Calculated properties

Al3GaPAs2Sb in P1; SCAN (remark: doubtful: it includes the strain energy of another functional's geometry); energy of mixing ΔE_mix (reference states: Ga₄PAs₂Sb and Al₄PAs₂Sb, both in space group I4̄) 2.762 meV atom⁻¹